Calculated properties

Calculations on an atomically thin sheet of ordered MoS0.5SeTe0.5 (P21/m) (thickness of 2 layers) with r2SCAN+D3(BJ) yield a hole effective mass (harmonic mean over directions) of 1.826 mₑ.
With PET-OMat-S (machine-learned potential), we obtain for tiemannite (mercury selenide) a compression modulus of 39 GPa. Experiment gives HgSe (F-43m) a bulk modulus of 53.8 GPa.
With PBE, we obtain for a body-centered cubic lithium(110) slab (12.1-Å-thick slab) a work function of 3.3 eV. Experiment gives Li (bcc, Im-3m) a work function of 2.9 eV (polycrystal, field emission).
Calculations on an atomically thin sheet of SnPtS2Se2 (P2/m) (thickness of 2 layers) with r2SCAN+D3(BJ) yield a CBM depth below vacuum of 4.8 eV.
With LDA, we obtain for an atomically thin sheet of ZrSnS4 (P2/m) (thickness of 2 layers) an energy of cleavage of 0.3 J/m^2.
With MACE-MPA-0 (machine-learned potential), we obtain for Y3Sc2AlN6 (P3m1) a formation energy from the elements of -1.6 eV atom⁻¹.
With PBEsol, we obtain for a L11 NiCu(10-10) slab (R-3m) (4.2-Å-thick slab) a D(E) averaged from about 0.2 eV below to about 0.2 eV above EF of 1.331 states/eV per atom.
With PBE, we obtain for a neutral Se interstitial in Cu2OSe (P-4m2) (32-atom cell) a maximum change in position of a host atom of 1.608 Å.
With LDA, we obtain for P_Te in Cd3S2Te (P3m1) (-3% biaxial strain in the (0001) plane (indexed on the ordered cell), 1 in 4) a unit cell dimension a of 4.100 Å, a cell length c of 10.55 Å, an average distance from the impurity site to the 4 nearest atoms of 2.452 Å and a relative change in volume per atom of -1.470 %.
Calculations on an ordered AlP0.5As0.5(11-20) slab (R3m) (9.9-Å-thick slab) with LDA yield a valence band maximum below the vacuum level of 5.5 eV.
With PBE, we obtain for a thin film exposing the (111) face of Al3Ag (around 9 Å in thickness) a work function of 4.1 eV.
Calculations on neutral V_W in a sheet of WS2 (tungsten disulfide) (36-atom simulation cell) with PBEsol yield a CBM depth below vacuum of 5.4 eV.
Calculations on Mo4S5TeSe2 (Pm) with PBE+D3(BJ) yield a crystal density of 6.159 g/cm3, an average distance from each atom to its closest neighbor of 2.447 Å, a unit cell dimension a of 5.566 Å, a unit-cell edge length b of 3.220 Å, a cell length c of 12.48 Å and a lattice angle β of the conventional cell of 90.65 °.
Calculations on an ordered In0.4Ga0.2Al0.4P(010) slab (Cm) (7.9-Å-thick slab) with r2SCAN yield a valence band maximum below the vacuum level of 5.8 eV.
Calculations on a ZnNiTe2(10-10) slab (P-3m1) (3.7-Å-thick slab) with PBEsol yield an average distance from each atom to its closest neighbor of 2.588 Å, a slab thickness between the outermost nuclei of 2.521 Å and a minimum interatomic distance of 2.583 Å.
Calculations on C_N (site 1 of 8) in ordered Ge0.5Si2.5N4 (Pm) (substituted fraction x = 1/24) with PBE yield a net spin magnetic moment per cell of 1 μB and a maximum local spin moment of 0.356 μB.
With PBEsol, we obtain for a LiAg(10-10) slab (R-3m) (5.9-Å-thick slab) a D(E) averaged from about 0.2 eV below to about 0.2 eV above EF of 0.380 states/eV per atom.
Calculations on Cr_Fe in B2 CoFe (Pm-3m) (substituted fraction x = 1/16) with PBEsol yield a unit cell dimension a of 2.804 Å, an average distance from the impurity site to the 8 nearest atoms of 2.439 Å and a relative change in volume per atom of 0.263 %.
Calculations on the (0001) surface of beta-Ge3N4 (P63/m) (6.2 Å film) with BLYP yield a CBM depth below vacuum of 5.1 eV.
With rev-vdW-DF2, we obtain for a neutral Al-on-As antisite (site 4 of 6) in Al7PAs6 (R3m) (56-atom cell) (remark: doubtful: the moment doesn't fit the electron count, so bands are partly filled on this k-mesh) a net spin magnetic moment per cell of 0.500 μB and a maximum local spin moment of 0.045 μB.
Calculations on neutral V_Zn in ordered Mg0.75Zn0.25O (Pm-3m) (vs. pure elements, 32 atoms/cell) with r2SCAN yield an E_form of 4.3 eV.
With PBEsol, we obtain for the (010) surface of BiF3 (Pnma) (10.8 Å film) a surface energy σ of 0.3 J/m^2.
With PBE, we obtain for a CdSnTe3(11-20) slab (R3m) (6.5-Å-thick slab) a valence band maximum below the vacuum level of 5.1 eV.
With PBEsol, we obtain for In substituting for Ti in rutile TiO2 (P42/mnm) (1 in 8) a unit cell dimension a of 4.641 Å, a cell length c of 2.988 Å, an average distance from the impurity site to the 6 nearest atoms of 2.128 Å and a relative change in volume per atom of 3.597 %.